Computed values

Compound & Symmetry & Case & Method & Remark & Result \\
\hline
TiPdCuIn & F$\bar{4}$3m & (110) face, film 11.1 angstroms in thickness & MACE-MPA-0 (machine-learned potential) & - & surface energy 1.23 J/m² \\
Ta$_4$CoSi & P4/mcc & (101) face, film 5.8 angstroms in thickness & PBEsol & - & work function 4.26 eV \\
Ga$_2$PBi & I$\bar{4}$2d & (110) face, film 4.2 angstroms in thickness & PET-MAD-S 1.6 (machine-learned potential) & - & surface energy 0.43 J/m² \\
TaIr$_8$ & I4/mmm & (110) face, film 11.6 angstroms in thickness & MS-PBEl & - & density of states within about 0.2 eV of the Fermi level 1.140 states/eV per atom \\
NaBeSb & P6$_3$/mmc & (11$\bar{2}$0) face, film 4.1 angstroms in thickness & r²SCAN & - & electron affinity 2.56 eV \\
TiTa & P4/mmm & neutral titanium-on-tantalum antisite (Ti$_{Ta}$) (8-fold site), 32-atom supercell, Ti-rich conditions & HSE06 & doubtful: it includes the strain energy of another functional's geometry & formation energy 0.24 eV \\
Sc$_2$CrF$_8$ & C2/m & (110) face, film 5.1 angstroms in thickness & PBEsol+U & - & largest spin moment on one atom 3.728 μB \\
V$_2$Al$_3$ & C2/m & neutral aluminum-on-vanadium antisite (Al$_{V}$), 30-atom supercell, V-rich conditions & PET-OMat-S (machine-learned potential) & - & formation energy 0.98 eV \\
TiTa3Nb2C3 & P3m1 & neutral Ta-on-Nb antisite (site 1 of 2), 36-atom cell, from the pure elements & PBEsol & - & formation energy -0.17 eV \\
LaCu2InO4 & P-3m1 & - & HSE12s+SOC & - & calculated smallest direct gap 2.789 eV; hole mass (harmonic mean over directions) 2.580 m_e \\
L12 NbRu3 & Pm-3m & (311) surface, 7.0 Å film & PBEsol & - & surface energy 3.10 J/m² \\
Sc$_4$Ge$_3$ & I$\bar{4}$3d & indium-on-germanium substitution (In$_{Ge}$), substitution level 1/12 & HSE06 & - & substitution energy 1.73 eV \\
Ag$_8$Al$_3$ & C2/m & (100) face, film 8.8 angstroms in thickness & HSE06 & doubtful: it includes the strain energy of another functional's geometry & surface energy 1.07 J/m² \\
thortveitite-type Mn$_2$As$_2$O$_7$ & - & (110) face, film 10.4 angstroms in thickness & HSE06 & not the ground state & net magnetic moment 0.91 μB per atom \\
Bi2TeSe2 & Cm & - & GFN1-xTB (tight binding) & - & shear modulus (Hill average) 13.36 GPa; Young's modulus (Hill average) 36.57 GPa; energy of mixing from Bi2Te3 and Bi2Se3 in the R3m structure -3.898 meV/atom; Poisson's ratio (Hill average) 0.369 \\
Ti$_5$CN$_4$ & I4/mmm & (110) face, film 8.4 angstroms in thickness & rMS-RPBEl & doubtful: it includes the strain energy of another functional's geometry & surface energy 1.31 J/m² \\